Calculated properties

Compound  Case  Method  Remark  log10 of the prefactor of the reaction from the adsorbed state in s⁻¹ at 250 °C  log10 k$_{fwd}$ (k$_{fwd}$ in s⁻¹, adsorbed reactant) at 250 °C
bare (110) face of tungsten  reaction Ru(EtCp)2 → Ru(EtCp)* + EtCp* (Ru(EtCp)2 = bis(ethylcyclopentadienyl)ruthenium) at a full inhibitor layer of butanethiol (bound by BuSH → C4H9S* + ½ H2; 6.1 per nm²), in-plane cell area 1.48 nm², pressure of the gas 10 Pa  transition-state theory on r2SCAN+rVV10  not checked against measurements; from a constrained structure, not a true saddle; the inhibitors move aside, over an unknown barrier; with estimated vibrations  12.6  -85.0